DFT (r2SCAN) gives a •N≡Ga3 dangling bond with an added F, near the interface of SiO2 on polar-face GaN (1.1 Å into the GaN from interface 2, the N face, (000-1), of GaN against SiO2) (remark: one site in one model; the site was built around H, so may be tight; a lower structure may be missing; not checked against measurements) a binding energy (positive if bound) relative to interstitial F 4.9 Å into the GaN (Fermi level at the VBM of GaN) of 2.67 eV and a binding energy (positive if bound) relative to interstitial F 4.9 Å into the GaN (Fermi level at mid-gap of GaN) of 1.40 eV.